## Ti₂Cu₂Si₂AsP (No. 99)
LDA results
density of states within about 0.2 eV of the Fermi level: 0.289 states/eV per atom

## YCo₂Si₂ (No. 139)
r2SCAN results
resistivity times mean free path, ρλ (along c): 10.91 10⁻¹⁶ Ω m²